DFT results

r²SCAN+rVV10 gives SrMgMo6S8 (P1, triclinic) a density of 5.19 g/cm3, a decomposition energy (negative if stable) of 22 meV per atom and an atomization energy per atom of 5.11 eV atom⁻¹.
r2SCAN predicts that the RhPtGe2(101) surface (Pmn21, orthorhombic) (slab: large) has an E_ad of H using r²SCAN of -0.38 eV.
r2SCAN predicts that Mg32TeSe25S6 (P-6m2, hexagonal) has a volume of 20.2 Å^3/atom.
r²SCAN+rVV10 predicts that HgGe20Sb3I3 (Pm-3n, cubic) (face: (1 0 0)) (remark: with most of the surface rearranged) has a Wulff-averaged surface energy of 0.82 J/m2, a flatness of the equilibrium crystal habit of 1, an elongation of the equilibrium morphology of 1, a Wulff shape sphericity Ψ of 0.96, a 5 nm particle formation energy of 0.098 eV atom⁻¹ and an area fraction of {100} facets in the Wulff shape of 6 %.
r2SCAN predicts that the ZrGe7O16(111) surface (P2, monoclinic) has a surface formation energy of 0.91 J/m2.
HSE06 gives MgZnGeO4 (P4122, tetragonal) a volume of 10.3 Å^3/atom.
r²SCAN+rVV10 predicts that Ba3SrC6 (Cm, monoclinic) has a volume of 20.6 Å^3/atom.
r2SCAN predicts that Zr3Nb2Ge3 (P63/mcm) has a formation energy of -0.80 eV atom⁻¹.
r2SCAN gives SrTi2O5 (Cmcm, orthorhombic) a computed band gap of 3.34 eV.
RPBE gives the Y13HfGe7Se7(120) surface (P-1, triclinic) a hydrogen adsorption energy calculated with the RPBE functional of 0.16 eV.
r2SCAN gives CsBaSr2Ge4 (Cmm2) a volume of 35.6 Å^3/atom.
PBEsol ΔSCF predicts that calcium silicon nitride (CaSiN2) (P212121, orthorhombic) has a Ce³⁺ Stokes shift of 0.26 eV.
HSE06 gives LiZr2Sn3SbO13 (P21) a computed direct band gap of 4.12 eV, a computed electronic band gap E_g with SOC included of 4.12 eV, a density of 6.18 g/cm3 and a decomposition energy (negative if stable) of 72 meV per atom.
r²SCAN+rVV10 gives Sr2MgCdSb2Te (R3m, rhombohedral) a computed band gap of 1.22 eV.
r²SCAN+U predicts that the CoGe2O6(110) surface (P42/mnm, tetragonal) (on: anion) has an adsorption energy of atomic hydrogen on a surface anion of -2.61 eV.
r²SCAN+U predicts that Sr3V5O12 (Ia-3d) has a bulk modulus of 129 GPa.